DFT results

Crystal & Symmetry & System & Method & Result \\
\hline
AgCuSiTe₄Zn & I4̄ & - & AM05 & Hill-averaged shear modulus GH 18.99 GPa; polycrystalline Young's modulus (Hill) 50.56 GPa; C11 67.42 GPa; C12 41.93 GPa; C13 41.84 GPa; C33 64.35 GPa \\
Al₂N₈Sc₃Y₃ & R3m & - & PET-OMAD-S (machine-learned potential) & Hill-averaged shear modulus GH 120.6 GPa; polycrystalline Young's modulus (Hill) 298.8 GPa; C11 358.3 GPa; C12 124.5 GPa; C13 87.80 GPa; C33 402.3 GPa \\
GeRu₃Si₂Ti₃ & P6̄2m & - & SevenNet-0 (machine-learned potential) & Hill-averaged shear modulus GH 22.86 GPa; polycrystalline Young's modulus (Hill) 65.47 GPa; C11 251.9 GPa; C12 176.1 GPa; C13 178.5 GPa; C33 158.1 GPa \\
CdCl₃H₃S & Pm & - & PET-MAD-S 1.6+D3(BJ) (machine-learned potential) & Hill-averaged shear modulus GH 16.08 GPa; polycrystalline Young's modulus (Hill) 41.96 GPa; polycrystalline Poisson's ratio ν (Hill average) 0.305 \\
ordered SnS₀.₂Se₀.₈ & C2/m & - & PBEsol & Hill-averaged shear modulus GH 31.92 GPa; polycrystalline Young's modulus (Hill) 80.64 GPa; polycrystalline Poisson's ratio ν (Hill average) 0.263; speed of sound (longitudinal, polycrystalline) 4.045 km/s; aggregate shear-wave velocity VS 2.294 km/s; θD from elastic constants 257.1 K \\
Sr2YFeO6 & Fm-3m & - & HSE06 & Hill-averaged shear modulus GH 71.83 GPa; polycrystalline Young's modulus (Hill) 186.0 GPa; C11 298.0 GPa; C12 77.70 GPa; C44 53.60 GPa; maximum spin magnetic moment on a single atom 2.832 μB \\
BaBrPb & R3̄m & - & SevenNet-0+D3(BJ) (machine-learned potential) & Hill-averaged shear modulus GH 4.44 GPa; polycrystalline Young's modulus (Hill) 12.62 GPa; C11 33.27 GPa; C12 27.28 GPa; C13 22.58 GPa; C33 30.59 GPa \\
Cu3SiTe4 & I-42m & - & PET-OMat-S (machine-learned potential) & Hill-averaged shear modulus GH 15.78 GPa; polycrystalline Young's modulus (Hill) 43.14 GPa; C11 67.00 GPa; C12 47.12 GPa; C13 47.28 GPa; C33 67.62 GPa \\
MgPb₃S₄ & R3̄m & - & SevenNet-l3i5 (machine-learned potential) & Hill-averaged shear modulus GH 26.05 GPa; polycrystalline Young's modulus (Hill) 68.04 GPa; C11 84.43 GPa; C12 41.41 GPa; C13 45.57 GPa; C33 93.95 GPa \\
Mo₂Nb₃Ru₂ & R3̄m & - & PET-OMAD-S (machine-learned potential) & Hill-averaged shear modulus GH 75.21 GPa; polycrystalline Young's modulus (Hill) 203.2 GPa; C11 332.8 GPa; C12 176.6 GPa; C13 178.2 GPa; C33 313.7 GPa \\
CdHgZnTe3 & P3m1 & - & Stillinger-Weber (force field) & Hill-averaged shear modulus GH 18.20 GPa; polycrystalline Young's modulus (Hill) 48.31 GPa; C11 76.99 GPa; C12 35.71 GPa; C13 31.10 GPa; C33 70.66 GPa \\
Ir5NiCu4 & P3m1 & - & SevenNet-0 (machine-learned potential) & Hill-averaged shear modulus GH 58.02 GPa; polycrystalline Young's modulus (Hill) 160.3 GPa; C11 326.0 GPa; C12 217.8 GPa; C13 158.6 GPa; C33 312.1 GPa \\
KSe₂V & P6₃/mmc & at the lattice parameters of KNbSe₂ & r2SCAN & Hill-averaged shear modulus GH 33.58 GPa; polycrystalline Young's modulus (Hill) 80.52 GPa; C11 90.48 GPa; C12 27.79 GPa; C13 13.58 GPa \\
Cd₄HfSc₃ & P4/mmm & - & MACE-MPA-0 (machine-learned potential) & Hill-averaged shear modulus GH 30.82 GPa; polycrystalline Young's modulus (Hill) 80.93 GPa; C11 85.59 GPa; C12 66.81 GPa; C13 64.80 GPa; C33 85.45 GPa \\
Ag₂HfRb₂Te₄ & C2/m & - & PET-OMat-S (machine-learned potential) & Hill-averaged shear modulus GH 13.13 GPa; polycrystalline Young's modulus (Hill) 33.63 GPa; polycrystalline Poisson's ratio ν (Hill average) 0.280; speed of sound (longitudinal, polycrystalline) 2.661 km/s; aggregate shear-wave velocity VS 1.470 km/s; θD from elastic constants 152.6 K \\
AlNaSe₄Zn₂ & I4̄2m & - & PBEsol & Hill-averaged shear modulus GH 15.81 GPa; polycrystalline Young's modulus (Hill) 43.01 GPa; C11 70.11 GPa; C12 42.81 GPa; C13 44.56 GPa \\
LaNiRuSi2 & P4/nmm & - & PET-OMat-S (machine-learned potential) & Hill-averaged shear modulus GH 59.46 GPa; polycrystalline Young's modulus (Hill) 153.8 GPa; C11 210.6 GPa; C12 82.87 GPa; C13 91.61 GPa; C33 168.0 GPa \\
BiCsS₂ & R3m & - & PET-MAD-S 1.6 (machine-learned potential) & Hill-averaged shear modulus GH 20.72 GPa; polycrystalline Young's modulus (Hill) 52.62 GPa; C11 63.11 GPa; C12 24.69 GPa; C13 23.58 GPa; C33 73.24 GPa \\
vacancy-ordered double perovskite Rb2SeBr6 & Fm-3m & - & r2SCAN & Hill-averaged shear modulus GH 7.67 GPa; polycrystalline Young's modulus (Hill) 19.52 GPa; C11 21.56 GPa; C12 10.59 GPa; C44 9.61 GPa \\
SeTaTe₃ & Ama2 & - & r2SCAN & Hill-averaged shear modulus GH 24.22 GPa; polycrystalline Young's modulus (Hill) 60.35 GPa; polycrystalline Poisson's ratio ν (Hill average) 0.246; speed of sound (longitudinal, polycrystalline) 3.092 km/s; aggregate shear-wave velocity VS 1.795 km/s; θD from elastic constants 194.4 K \\
FLiSeSr & P4/nmm & - & PBEsol & Hill-averaged shear modulus GH 31.22 GPa; polycrystalline Young's modulus (Hill) 77.40 GPa; C11 105.0 GPa; C12 18.70 GPa; C13 33.48 GPa \\
Co₃Ti & I4/mmm & - & CHGNet 0.3.0 (machine-learned potential) & Hill-averaged shear modulus GH 34.51 GPa; polycrystalline Young's modulus (Hill) 96.32 GPa; C11 170.5 GPa; C12 141.5 GPa; C13 146.5 GPa; C33 176.9 GPa \\
Ir₂Pt₇ & P3̄1m & - & MACE-MPA-0 (machine-learned potential) & Hill-averaged shear modulus GH 78.27 GPa; polycrystalline Young's modulus (Hill) 214.3 GPa; C11 391.8 GPa; C12 222.1 GPa; C13 205.1 GPa; C33 402.9 GPa \\
MnNi₄Pd₄ & I4/mmm & - & SevenNet-0 (machine-learned potential) & Hill-averaged shear modulus GH 44.40 GPa; polycrystalline Young's modulus (Hill) 121.3 GPa; C11 239.7 GPa; C12 80.36 GPa; C13 130.3 GPa; C33 195.1 GPa \\